DFT results

Crystal; Case; Method; Remark; Result
H/Si(100)-(2×1) with one H at each end of every dimer; reaction Si-H* + AlCl3 → Si-Cl* + AlHCl2 (ligand's swap with surface hydrogen), 1.18 nm² supercell; HSE06-D3(BJ)//r2SCAN+rVV10; its k-points omit Γ, so the gap may be too wide; lowest unoccupied energy level of the product slab with respect to vacuum, without any gaseous by-product -3.61 eV
monoclinic gallium(III) oxide; substitutional S on the O site neighboring substitutional S on the O site, charge +1, spin 1/2, on the O site with 3 Ga at a mean 1.91 Å and the O site with 3 Ga at a mean 1.91 Å, about Ci symmetry, nucleus: O with 3 Ga at 1.84 to 1.95 Å, 3.14 Å from the atom with the most spin, mean of 2 alike; HSE06 hybrid DFT; this charge is never the stable one; l = 1 component of the spin population in the atom's PAW sphere 0.011 electrons